{"formula": "rhombohedral PbGe₃Si₂N₈", "sg": "R-3m", "xc": "GLLB-SC", "computed E_g [eV]": 2.0}
{"formula": "monoclinic KRbLaYTe₂S₂", "sg": "P2/m", "xc": "HISS", "computed E_g [eV]": 2.8}
{"formula": "triclinic CsHgBiBr₃Cl₃", "sg": "P1", "xc": "r2SCAN0", "computed E_g [eV]": 4.7}
{"formula": "orthorhombic Cd₂OTe", "sg": "Pnma", "xc": "HSE06", "computed E_g [eV]": 0.0}
{"formula": "face-centered cubic gold", "xc": "HISS", "computed E_g [eV]": 0.0, "experiment": "band gap = 0 eV (a metal, no gap)"}
{"formula": "Hf2WNi", "sg": "P4/mmm", "case": "on the lattice of Ti2WNi", "xc": "LAK", "computed E_g [eV]": 0.0}
{"formula": "monoclinic K₂CaSn₂S₄", "sg": "C2/m", "xc": "MGGAC", "computed E_g [eV]": 1.6}
{"formula": "monoclinic Sb₂AsS₂", "sg": "C2/m", "xc": "HSE06+D3(BJ)", "computed E_g [eV]": 0.3}
{"formula": "In3Al2P2Sb3", "sg": "R3m", "case": "-1.5% biaxial strain in the (0001) plane", "xc": "HSE06", "computed E_g [eV]": 0.3}
{"formula": "Pb4SeTe3", "sg": "P4/mmm", "xc": "N12-SX", "computed E_g [eV]": 0.9}
{"formula": "tetragonal ZrNi₂Si₂", "sg": "I4/mmm", "xc": "TM", "computed E_g [eV]": 0.0}
{"formula": "rhombohedral B₂AsSb", "sg": "R3m", "case": "ε_[1-100] = -1.5%, uniaxial", "xc": "evGW0@r2SCAN", "computed E_g [eV]": 1.0}
{"formula": "HfZr2SiC4", "sg": "P3m1", "case": "+1.5% biaxial strain in the (11-20) plane", "xc": "DD-r2SCANH", "computed E_g [eV]": 1.3}
{"formula": "LaRu2Ga2", "sg": "I4/mmm", "xc": "HSE06", "computed E_g [eV]": 0.0}
{"formula": "tetragonal Cs₅CuO₂Te", "sg": "P4/mmm", "case": "under 1.5 GPa pressure", "xc": "r2SCAN+D3(BJ)-ATM", "computed E_g [eV]": 1.0}
{"formula": "cubic boron nitride (BN)", "sg": "F-43m", "xc": "r2SCAN+D3(BJ)", "computed E_g [eV]": 5.0, "experiment": "band gap = 6.0 eV (cubic)"}